Calculated properties

With r2SCAN + T-matrix and Boltzmann transport, we obtain for the Au$_{Ga}$ defect in monoclinic Ga$_{2}$O$_{3}$ (1 × 10²⁰ charge-neutral defects per cm³ on octahedral gallium sites) (remark: this method missed its lab check; the longest shear waves are probably too slow) a mean phonon relaxation rate due to defect scattering at 1 THz of 0.60 ns⁻¹.